Computed values

C–O bond scission in cyclo[CH(O)CHCHCHCH]* to give C5H5* and O* on Ru(10-11) by r²SCAN+rVV10//rev-vdW-DF2 (remark: the same calculation in rev-vdW-DF2 missed its lab check) => intrinsic activation energy of the surface step, from the adsorbed reactant 0.62 eV
Zn-doped orthorhombic Pbcn Hf0.5Zr0.5O2 with 3.12% of cation sites doped and charge-compensating O vacancies on 1.56% of O sites, fully relaxed Zr16Hf15ZnO63 supercell, one special quasi-random structure by HSE06 on r²SCAN+rVV10 geometries (remark: not checked against measurements) => theoretical E_gap (counting any defect levels) 5.23 eV
a-In–Ga–Zn–O with cation ratio In:Ga:Zn = 2:1:1, Ga atom (bonded to 5 O; to 4 O without the defect; 3.09 Å from the defect) at interstitial H (charge -1; as a hydroxyl; nearest metals Ga at 2.4 Å, In at 2.5 Å, In at 2.6 Å, Zn at 2.7 Å and In at 3.0 Å) by r2SCAN (remark: such values missed their lab check; a learned potential made the glass; it may ionize in a larger cell; metals trap two of the electrons, and in HSE06 such forms are almost never as stable as charge +1) => ⁷¹Ga quadrupolar coupling constant C_Q 17.9 MHz, EFG asymmetry parameter η 0.73
gas-phase dissociative electron attachment e⁻ + Hf(NEt2)4 → Hf(NEt2)3 + NEt2⁻ by B2GP-PLYP-D3(BJ)//ωB97X-D3(BJ) (remark: not checked against measurements) => 0 K thermochemical threshold energy 3.53 eV
bare (0001)-oriented β-Si3N4 surface, band of the rock of CH3 bonded to C (mixed with the rock of CH3 bonded to N; rock of CH2 bonded to C and N; the 2nd highest in wavenumber of 4 such; 3 modes per cell) at the reacting site after the step Hf(NEtMe)4 → Hf(NEtMe)3* + NEtMe*, supercell cross-section 1.5 nm² by PBEsol (remark: not checked against measurements; the product may have lower forms) => infrared intensity per cell for polarization perpendicular to the surface 1.9 km/mol
reaction step from Zn(C2H5)2F* and MoF4* to Mo(C2H5)F4* and Zn(C2H5)F* on the Mo(110) facet by RPBE//rev-vdW-DF2 (remark: this method puts whole depositions too far uphill; a bond is so stretched that an adsorbate may be little more than its pieces) => reaction energy with each species adsorbed separately 0.37 eV
ScSi in Cmcm, interstitial C by r²SCAN + defect scattering theory (remark: not checked against measurements) => isotropic average of the dilute-limit defect resistivity per at.% 36.9 μΩ cm per at.%, specific residual resistivity along the a axis (dilute limit) 55.2 μΩ cm per at.%, specific residual resistivity along the b axis (dilute limit) 46.1 μΩ cm per at.%, out-of-plane (c-axis) residual resistivity per at.%, dilute limit 9.52 μΩ cm per at.%
a-In–Ga–Zn–O with cation ratio In:Ga:Zn = 2:2:1, O atom (bonded to 2 In and 1 Ga at 1.82 to 2.18 Å), defect-free, melt-quenched sample 1 by HSE06 on r²SCAN geometries (remark: such values missed their lab check; a learned potential made the glass) => ¹⁷O quadrupole coupling constant (C_Q) 6.34 MHz